First-principles data

Zn$_2$InPN$_4$ (space group Pmn2$_1$)
functional: DFT (PBEsol)
static dielectric constant: 11.3

ScNbCo$_4$ (space group F$\bar{4}$3m)
functional: AM05
remark: doubtful: it includes the strain energy of another functional's geometry
formation enthalpy: -0.23 eV per atom

Lu$_3$ScS$_8$ (space group P1)
functional: MACE-MPA-0 (machine-learned potential)
remark: without LO-TO splitting
maximum zone-center phonon frequency (no LO-TO splitting): 483 cm⁻¹

RbKS (space group F-43m)
functional: hybrid DFT (HSE06)
calculated VBM–CBM gap: 3.13 eV

NaInGeF$_6$ (space group P312)
functional: DFT (PBEsol)
static dielectric constant: 10.5

antiperovskite Cu$_3$ZnN
functional: SevenNet-0 (machine-learned potential)
bulk modulus B$_0$: 128 GPa

HgSnS (space group P3m1)
functional: DFT (r2SCAN)
remark: doubtful: the gap is so narrow that the bands may be inverted
hole effective mass (harmonic mean over directions): 0.436 m_0

CdZn3Se3Te (space group Cm), +3% uniaxial strain along [001]
functional: MN12-SX
calculated VBM–CBM gap: 1.12 eV

SrCuGe2 (space group R-3m)
functional: BEEF-vdW
volume: 22.1 Å³ per atom

Zr3Sn2S5Se5 (space group P3m1)
functional: r2SCAN+rVV10
volume: 24.4 Å³ per atom

Y$_2$ScRh$_3$Ni$_6$ (space group C2/m)
functional: GAM
electronic DOS in a window of about ±0.4 eV centered on the Fermi energy: 1.115 states/eV per atom
spin polarisation in the vicinity of the Fermi level: -48.37 %
largest single-site spin moment (m$_{max}$): 0.522 μB
excess enthalpy over a mechanical mixture of P4/mmm ScRhNi$_2$ and P4/mmm YRhNi$_2$: 7.313 meV/atom

Pb$_4$SiGe$_3$ (space group P3m1), ε$_{biax}$ = -1.5% in the (10$\bar{1}$0) plane
functional: DFT (PBEsol)
remark: without LO-TO splitting
maximum zone-center phonon frequency (no LO-TO splitting): 331 cm⁻¹

GeSiC2 (space group R3m), at 10 GPa
functional: DFT-LDA
remark: doubtful: the gap is so narrow that the bands may be crossed or inverted
calculated direct band gap: 1.914 eV

HfPtNiSi$_2$ (space group I$\bar{4}$m2)
functional: vdW-DF-C09
volume: 14.6 Å³ per atom

Ca$_4$AlGa$_3$O$_{10}$ (space group Fmm2)
functional: SevenNet-l3i5 (machine-learned potential)
Hill-averaged shear modulus G$_H$: 55.74 GPa
Young's modulus (Voigt–Reuss–Hill average): 144.3 GPa
Γ-point frequency of the computational cell's topmost phonon branch: 755.8 cm⁻¹
excess enthalpy over a mechanical mixture of Fmmm Ca$_2$Al$_2$O$_5$ and Fmmm Ca$_2$Ga$_2$O$_5$: 6.250 meV/atom
Voigt-Reuss-Hill Poisson ratio ν$_{VRH}$: 0.294
longitudinal wave speed c$_L$ in a polycrystal: 6.829 km/s

NbVBr6 (space group I4/mmm)
functional: DFT (PBEsol)
electronic DOS in a window of about ±0.4 eV centered on the Fermi energy: 0.720 states/eV per atom
Γ-point frequency of the computational cell's topmost phonon branch: 225.9 cm⁻¹